DFT results

Formula, System, Theory, Remark, Result
single P_Si defect in the first atomic layer of TiSi(210) (Si/Ti termination), axes b < c < a, rev-vdW-DF2, this method missed its lab check on pure metals, ΔE for host + PH3(g) → host with P in place of one Si + 3/2 H2(g) + Si(s) -1.52 eV; energy of segregation from the corresponding site 5.0 Å deep to this site (negative if favorable) -0.67 eV
Ir substituting for one Rh atom at a depth of 4.3 Å in Rh(111), -, BEEF-vdW on rescaled rev-vdW-DF2 geometries, the same calculation in rev-vdW-DF2 missed its lab check on pure metals, "substitution energy E_sub (Ir on the Rh site, elemental solid reference states) -0.06 eV"
Hf at one Si site 4.5 Å deep in the Si-terminated hexagonal MoSi2(10-11) slab, -, r²SCAN+rVV10 on rescaled rev-vdW-DF2 geometries, the same calculation in rev-vdW-DF2 missed its lab check on pure metals, "substitution energy E_sub (Hf on the Si site, elemental solid reference states) 1.43 eV"
Sc_Ti defect 1.8 Å beneath the Si-terminated (111) surface of C54-TiSi2, axes a < b < c, r²SCAN+rVV10 on rescaled rev-vdW-DF2 geometries, the same calculation in rev-vdW-DF2 missed its lab check on pure metals; the clean surface is partly reconstructed, "substitution energy E_sub (Sc on the Ti site, elemental solid reference states) 0.03 eV; energy of segregation from the corresponding site 4.7 Å deep to this site (negative if favorable) -0.76 eV"